CuZn₃InS₅ in P1, no. 1, point defect Hᵢ / hybrid DFT (HSE06) / (+/-) defect level above the top of the valence band: 1.62 eV / (+/-) defect level below the bottom of the conduction band: 0.55 eV
CdZnGe₂P₄ in I-4, no. 82, point defect V_P, at the defect's most favorable μ limit / r²SCAN with HSE06 band edges / formation energy with the Fermi level at midgap: 1.59 eV